compound & space group & case & method & remark & result \\
\hline
H3O⁺-assisted cleavage of the Si–O bond by HF in water for the Si(OSiH3)2(OCH3)-OSiH3 cluster model of SiO2 & - & 3 more waters included explicitly, 1 mol dm⁻³ etchant with its components already associated, proceeds associatively & ωB97M-V/SMD//B3LYP-D4 & this method missed its lab check & Gibbs free energy of the reactant complex relative to the separated reactants at 25 °C 22.1 kJ mol⁻¹; G(TS1) − ΣG(isolated reactants) at 25 °C (Si–F bond formation and 3 H transfers) 61.8 kJ mol⁻¹; relative Gibbs energy of intermediate 1 (adduct, 25 °C, separated reactants = 0) 22.5 kJ mol⁻¹; Gibbs free energy of TS2 (2 H transfers) relative to the separated reactants at 25 °C 47.1 kJ mol⁻¹; Gibbs energy ΔG of the 2nd intermediate (addition complex) relative to the infinitely separated reactants at 25 °C 38.6 kJ mol⁻¹; free energy of the third transition state (Si-O bond breaking) with respect to the isolated reactants at 25 °C 38.7 kJ mol⁻¹ \\
diamond cubic silicon & - & Sb–vacancy pair (E center) (VSi–SbSi), charge 0, spin 1/2, about Cs symmetry, nucleus: Si with 4 Si at 2.36 Å, 5.92 Å from the atom with the most spin & PBEsol on HSE06 geometries & the ground state is unsure; the isotropic part lacks core polarization & isotropic hyperfine constant a(²⁹Si) -13.3 MHz; anisotropic HF interaction constant b for ²⁹Si (defined by A∥ = a + 2b) -1.91 MHz \\
HfN & Fm-3m & interstitial O, under 1 bar of O2, if no compound forms & RPBE on rescaled r²SCAN geometries & not checked against measurements & log₁₀ solubility of O (O/host atomic ratio) at 100 °C -2.9; log₁₀ solubility of O (O/host atomic ratio) at 400 °C -3.9; log₁₀ solubility of O (O/host atomic ratio) at 800 °C -4.4 \\
gas-phase reaction ZrCp2Et2 → ZrCp2Et + Et & - & - & PBE0-D3(BJ) & - & reactant Zr-C distance to the leaving group 2.277 angstrom; total Wiberg-Mayer bond index to the leaving ligand 0.80; compliance-based force constant of the bond that breaks 146 N/m; q_Bader(leaving ligand) in the reactant -0.53 e; vertical electronic dissociation energy (unrelaxed fragments) 301 kJ mol⁻¹ \\
gaseous C12H27B (SMILES CC(C)(C)B(C(C)(C)C)C(C)(C)C) & - & from the crystal with space group P63 & rev-vdW-DF2 & - & permanent electric dipole moment (μ) 0.12 D; harmonic wavenumber of the lowest-frequency vibrational mode 63 cm⁻¹; average length of the B–C bonds 1.631 angstrom \\
amorphous-phase In2O3 & - & O atom (bonded to 4 In; 2.53 Å from the defect) at interstitial H (charge +1; as a hydroxyl; nearest metals In at 2.7 Å, In at 2.7 Å, In at 2.7 Å, In at 2.8 Å and In at 2.9 Å) & r²SCAN & not checked against measurements; a learned potential made the glass; without the cell's charged background, about 0.2 eV higher per unit of positive charge; with the core hole its sign may differ & initial-state oxygen 1s core-electron binding energy minus its mean value in the film without defects -0.22 eV; initial-state contribution to the O 1s binding energy shift, referenced to the same atom with no defect present 0.07 eV \\
monoclinic hafnia & - & vacancy-La pair (VO–LaHf), charge 0, spin 1/2, on the O site with 3 Hf at a mean 2.08 Å, about C1 symmetry, nucleus: O with 4 Hf at 2.12 to 2.29 Å, 2.12 Å from the atom with the most spin & r²SCAN on HSE06 geometries & - & C_Q(¹⁷O) -0.98 MHz; local spin population from Voronoi analysis 0.015 electrons \\
clean W(110) surface & - & reaction MoOCl4 → MoOCl3* + Cl* at a full inhibitor layer of 3-hexyne (bound by hexyne → C6H9* + ½ H2; 3.4 per nm²), less one molecule per cell,, 1.48 nm² supercell & r²SCAN+rVV10 & not checked against measurements; from a constrained structure, not a true saddle & apparent barrier (transition state vs. separated reactants) -5.58 eV \\
dissociative attachment process e + RhClBr → Cl + RhBr⁻ in the gas phase & - & - & r²SCAN-D4//ωB97X-D3(BJ) & not checked against measurements & 0 K thermochemical threshold energy 1.74 eV \\
the fcc Ir(111) / 12.1 B atoms per nm² / fcc Ir(111) junction & - & listed from the bottom up, close-packed rows parallel, the two leads twinned & r²SCAN + Landauer transport & this method missed its lab check on sharp joins of pure metals; an idealized interface & resistance–area product (RA) 0.969 fΩ m²; mean reflection coefficient for electrons 64.7 %; Landauer conductance per unit area 0.6673 ×10¹⁵ S/m² \\
Ni2Ga3 & No. 164 & cell and coordinates from the r²SCAN meta-GGA & r²SCAN & - & resistivity–mean free path product for transport along a, constant-λ approximation 11.6 ×10⁻¹⁶ Ω m²; resistivity–mean free path product for transport along c, constant-λ approximation 18.5 ×10⁻¹⁶ Ω m²; ρ_0λ from the directionally averaged conductivity in the constant-mean-free-path approximation 13.3 ×10⁻¹⁶ Ω m² \\
the gas-phase dissociation IrCp(N2)⁺ → Ir(N2) + Cp⁺ & - & - & ωB97M-V//ωB97X-D3(BJ) & not checked against measurements & energy of dissociation at 0 K 5.22 eV \\
diamond-cubic Ge & Fd-3m & Au on Ge's site, charge -1, no free-carrier scattering, 1e20 defects/cm³ & r²SCAN + T-matrix and Boltzmann transport & this method missed its lab check on dopants that give free carriers; rough, as its electronic state depends on the k-points; sensitive to a small gap between the defect's levels & mode-averaged phonon-defect scattering rate at 0.5 THz with only the interatomic force constants (IFCs) perturbed 0.58 ns⁻¹; mode-averaged phonon-defect scattering rate at 1 THz with only the interatomic force constants (IFCs) perturbed 25 ns⁻¹; mode-averaged phonon-defect scattering rate at 1.5 THz with only the interatomic force constants (IFCs) perturbed 180 ns⁻¹; mode-averaged phonon-defect scattering rate at 2 THz with only the interatomic force constants (IFCs) perturbed 120 ns⁻¹; mode-averaged phonon-defect scattering rate at 3 THz with only the interatomic force constants (IFCs) perturbed 70 ns⁻¹; mode-averaged phonon-defect scattering rate at 4 THz with only the interatomic force constants (IFCs) perturbed 17 ns⁻¹ \\
reaction Ti(CH3CH(CH2)CH3)F3* → Ti(CH3C(CH2)CH3)F3* + H* on Al-terminated γ-TiAl(110) & - & - & harmonic transition-state theory on RPBE//rev-vdW-DF2 & the barrier may be too low, as DFT didn't follow the whole path & lg(k_fwd/s⁻¹) at 200 °C 7.8; lg(k_fwd/s⁻¹) at 300 °C 8.7; lg(k_fwd/s⁻¹) at 400 °C 9.4; log10 of the reverse rate constant in s⁻¹ at 300 °C, per site at unit coverages 10.2 \\
α-silicon nitride & - & C atom occupying a N lattice site (CN), at the 2a Wyckoff position with 3 Si nearest neighbours, average distance 1.73 Å & HSE06 & the host's gap may be too narrow; not checked against measurements & (1+/0) CTL above the VBM 1.47 eV; (1+/0) CTL below the CBM 4.66 eV; (0/1-) CTL above the VBM 2.54 eV; (0/1-) CTL below the CBM 3.59 eV \\
clean (100)-oriented TiN surface & - & reaction Mo(C6H6)2 → C12H11Mo* + H* (by C-H scission, on the surface's metal atoms), 1.16 nm² supercell & optB88-vdW//r²SCAN+rVV10 & r2SCAN+rVV10 missed its lab check on barriers & barrier height measured from the adsorbed state 1.19 eV \\